crystal, symmetry, case, method, remark, result
diffusion of the pair of substitutional Ti and a vacancy on Ni sites along the Σ5 (310)[001] symmetric tilt grain boundary in CsCl-type NiAl, -, -, r2SCAN, not checked against measurements; a lower path may exist, migration barrier (along [001]) 1.95 eV
monoclinic ZrO2(-111) hydroxylated to 4.5 bridged OH groups/nm², -, "In atom (bonded to 3 C, and to O of the surface) of intact adsorbed InMe3, adsorbed at an areal density of 0.75/nm²", r2SCAN on r2SCAN+rVV10 geometries, a bond of the surface opens, "Bader charge of In (ground state) 1.38 e; Bader charge of In (with the core hole, counting its charge) 1.74 e; adsorbate's gain of Bader electrons with the core hole (which overstates the charge transfer) 0.18"
rutile TiO2, "P4_2/mnm, no. 136", "Ni atom occupying a Ti lattice site (Ni_{Ti}), charge -1, spin 1/2, about C2h symmetry, nucleus: O with 2 Ti at 1.87 Å and 1 Ni at 2.05 Å, 2.05 Å from the atom with the most spin, mean of 2 alike", r2SCAN on HSE06 geometries, in a test radical the isotropic part was over 25% off the all-electron value, isotropic ¹⁷O hyperfine coupling a -61.0 MHz; axial ¹⁷O hyperfine coupling b (A∥ = a + 2b) -8.22 MHz
β-Si3N4, -, "Sc atom occupying a Si lattice site (Sc_{Si}), charge 0, spin 1/2, about Cs symmetry, nucleus: N with 3 Si at 1.75 to 1.77 Å, 2.83 Å from the atom with the most spin, mean of 2 alike", HSE06, -, principal ¹⁴N hyperfine value (smallest in size) 1.59 MHz; principal ¹⁴N hyperfine value (middle in size) 1.60 MHz; principal ¹⁴N hyperfine value (largest in size) 19.7 MHz; core-polarization part of the isotropic ¹⁴N hyperfine coupling -5.89 MHz
ligand dissociation step Ru(acac)(CO)2(ad) → acac(ad) + Ru(CO)2(ad) on the (10-15) facet of Ru, -, acac: acetylacetonate, rev-vdW-DF2, "this method missed its lab check; the barrier may be too low, as DFT didn't follow the whole path", activation barrier from the adsorbed reactant 0.34 eV
amorphous indium zinc oxide with an atomic In:Zn ratio of 1:1, -, "In atom (bonded to 6 O; 2.66 Å from the defect) at interstitial H (charge +1; as a hydroxyl; nearest metals In at 2.6 Å, Zn at 2.6 Å, In at 2.6 Å, In at 2.7 Å and In at 3.2 Å)", LAK on r2SCAN geometries, "such values missed their lab check, which had only other elements; a learned potential made the glass", quadrupole coupling C_Q of ¹¹⁵In -156 MHz
"aqueous Si(GeH3)(OH)2-GeH3 + OH⁻ reaction (Si–Ge cleavage, SiGe cluster model)", -, "6 added explicit waters, c(etchant) = 1 mol/L, along the associative path", r2SCAN-D4/SMD//B3LYP-D4, this method missed its lab check, "Gibbs energy of the reactant complex relative to the separated reactants (25 °C) -30.1 kJ/mol; Gibbs energy of the first transition state relative to the separated reactants (Si-O forms and H transfer, 25 °C) 29.4 kJ/mol; Gibbs energy of the first intermediate relative to the separated reactants (adduct, 25 °C) -0.4 kJ/mol; Gibbs energy of the second transition state relative to the separated reactants (Si-Ge breaks, 25 °C) 2.7 kJ/mol; Gibbs energy of the second intermediate relative to the separated reactants (with the bond broken and a new group on the center, 25 °C) -39.8 kJ/mol; Gibbs energy of the third transition state relative to the separated reactants (H transfer, 25 °C) -40.6 kJ/mol"
step H2O* + I* → HI* + OH* on Mo(110) with a preadsorbed I coverage of 6.2 nm⁻², -, A = 1.12 nm², rev-vdW-DF2, not checked against measurements, reaction energy (each species adsorbed separately) 1.01 eV
Si(C6H5)(OH)2-OSiH3 cluster (modelling a low-k film or a silane monolayer) undergoing Si-O bond cleavage by OH⁻ in water, -, "3 added explicit waters, c(etchant) = 1 mol/L, along the associative path", r2SCAN-D4/SMD//B3LYP-D4, this method missed its lab check, "Gibbs energy of the reactant complex relative to the separated reactants (25 °C) -18.1 kJ/mol; Gibbs energy of the first transition state relative to the separated reactants (Si-O forms, 25 °C) 29.4 kJ/mol; Gibbs energy of the intermediate relative to the separated reactants (adduct, 25 °C) 10.9 kJ/mol; Gibbs energy of the second transition state relative to the separated reactants (Si-O breaks, 25 °C) 29.0 kJ/mol; Gibbs energy of the product complex relative to the separated reactants (25 °C) -23.2 kJ/mol"
added germanium atom in amorphous SiO2 with OH/Si = 1/6, -, "in charge state +1, E_F = (E_VBM + E_CBM)/2, averaged over the most favourable site per cell", r2SCAN, not checked against measurements; the glass is a bond-switching model, solution energy (against bulk Ge) 2.54 eV; solution energy (against a free Ge atom) -1.34 eV
silylation channel of the gas-phase Mo(CH2CHCH2)4 + SiH4 reaction leading to Mo(CH2CHCH2)3(SiH3) + CH3CHCH2, -, -, ωB97X-D3(BJ), -, reaction entropy at 298 K and 1 bar 74.0 J/(mol K); zero-point contribution to the reaction enthalpy -1.2 kJ/mol
transition state of the gas-phase reaction MoH2Cp2 + Si(OH)(NH2)3 → MoH2(OSi(NH2)3)Cp + CpH, -, singlet path; second reactant: a molecular model of a silanol on nitride; surface modeled: silicon nitride, ωB97X-D3(BJ), "another of the model's groups binds in the highest saddle, which may lie too low", Mo-N distance (additional bond between the two reactants) 2.31 Å; Mo-N Mayer bond order (additional bond between the two reactants) 0.40; total Hirshfeld charge on the first reactant's atoms -0.08 e
elementary step *SiF → *F + *Si on Ir(100), -, -, harmonic transition-state theory on r2SCAN+rVV10//rev-vdW-DF2, the same calculation in rev-vdW-DF2 missed its lab check on barriers, "log10 of the forward rate constant in s⁻¹ (200 °C) -13.5; log10 of the forward rate constant in s⁻¹ (300 °C) -8.9; log10 of the forward rate constant in s⁻¹ (400 °C) -5.6; log10 of the backward rate constant in s⁻¹ (300 °C, per site at unit coverages) 6.1"
"GaAs(100)-(2×2), ending in As-S pairs", -, "recoil ejection of S from the surface, kick along the outward normal to S, 2 S-Ga and 1 S-As bonds to the surface, 0.35 Å below the highest atom, 1.28 nm² cell at 0 K, one trajectory at 7.263 eV recoil", r2SCAN molecular dynamics, -, kinetic energy of the S along the normal (at 93.7 fs) 0.79 eV; kinetic energy of the S along the normal (at 117.76 fs) 0.61 eV; kinetic energy of the S along the normal (at 142.9 fs) 0.51 eV
alpha-quartz SiO2, P3221, "Ir on Si's site, charge -2, spin 1/2, about C1 symmetry, nucleus: O with 1 Si at 1.58 Å and 1 Ir at 1.99 Å, 1.99 Å from the atom with the most spin", r2SCAN on HSE06 geometries, -, quadrupole coupling eQVzz/h of ¹⁷O 4.95 MHz; net spin on the atom (in its Voronoi cell) 0.084 electrons
pre-abstraction complex for IrCl(CO)3 + SiCl3 → Ir(CO)3 + SiCl4 (gas phase), -, S = 1/2, PW6B95-D3(BJ)//ωB97X-D3(BJ), not checked against measurements; strong spin-orbit coupling is left out, enthalpy at 298 K relative to the separated reactants -151.2 kJ/mol
wurtzite AlN, P63mc, "Ga on Al's site next to interstitial N, charge -3, atom: Al with 5 N at 1.85 to 2.06 Å, 2.0 Å from the defect", HSE06 ΔSCF on r2SCAN geometries, "such values missed their lab check, which had only other elements", core-level Al 2p binding-energy shift (relative to the perfect crystal) -1.96 eV
amorphous gallium zinc oxide with an atomic Ga:Zn ratio of 1:2, -, "H atom (neighbours Ga at 1.65 Å (which has 3 O), Zn at 1.95 Å (3 O); nearest O at 2.82 and 2.83 Å) at an O vacancy holding two H (charge +2; as one H on metal and a hydroxyl; the missing O was bonded to 1 Ga and 3 Zn; nearest metals Ga at 1.7 Å, Zn at 2.1 Å, Zn at 2.3 Å, Zn at 2.9 Å and Ga at 3.4 Å)", r2SCAN, "such values missed their lab check, which had only other elements; a learned potential made the glass", quadrupole coupling C_Q of ²H 0.061 MHz; field-gradient asymmetry η 0.23
"initially bare Rh(111), after adsorbing 24.1 H per nm²", -, 0.75 nm² cell, rev-vdW-DF2//r2SCAN+rVV10, "a rebuilt layer, which a real surface needn't reach; r2SCAN+rVV10 missed its lab check on level shifts; r2SCAN+rVV10's magnetism here may be an artefact", work function 5.10 eV; change in work function from the unmodified surface -0.34 eV
gas-phase ion-pair formation e⁻ + Co(iPr-amd)2 → Co(iPr-amd)⁺ + iPr-amd⁻ + e⁻, -, "iPr-amd: N,N'-diisopropylacetamidinato", ωB97M-V//ωB97X-D3(BJ), not checked against measurements, thermochemical threshold energy at 0 K 8.21 eV
"hydroxylated MgO(111) with 13.1 bridging OH/nm², plus 2.2 adsorbed HCl/nm²", -, "removal of one surface atom as H2O(g), cell area 0.92 nm²", RPBE//r2SCAN+rVV10, not checked against measurements; an upper bound, "removal energy (at the easiest site found, with any ligands taken from the surface) 0.56 eV"
InN(0001) with co-adsorbed H on surrounding sites, -, "reaction Cl* → Cl(g) (desorption of a radical) at a surface In atom, H adatoms at 0.75 per surface atom, one of them on an adjacent In, 1.30 nm² cell", RPBE//r2SCAN+rVV10, not checked against measurements, desorption energy 3.27 eV
"Si(100)-(2×1), with one H on each dimer atom", -, "etch step Cl(g) → Cl (on its neighbour Si), with the surface's Si-Si parted (the first reaction of Cl• near the Si-Si back bond of (*Si)2(*SiH)SiCl), 1.18 nm² cell", rev-vdW-DF2//r2SCAN+rVV10, not checked against measurements; the path was followed in a higher electronic state; without the halogen atom's spin-orbit coupling, reaction energy (from the separated reactants to the product) -1.77 eV
bixbyite Y2O3, -, "Si atom occupying an Y lattice site (Si_{Y}), charge +2, C1 but nearly C2 symmetry, local vibrational mode: the 2nd highest of 4", r2SCAN, "its lab check passed, but had no case like this", harmonic wavenumber 774 cm-1; harmonic wavenumber (³⁰Si in place of ²⁸Si at the defect's Si) 765 cm-1; harmonic wavenumber (¹⁸O in place of ¹⁶O at an O 1.69 Å from the defect's Si) 771 cm-1